DFT results

Ti2Hf2CN3 [R3m], zirconium at the hafnium position (next to 6 N), doped with 12.5% zirconium by GGA-PBEsol -> lattice constant a 3.114 Å, lattice constant c 30.25 Å, mean distance from the doped site to its 6 nearest neighbours 2.239 Å, change in volume per atom 0.233 %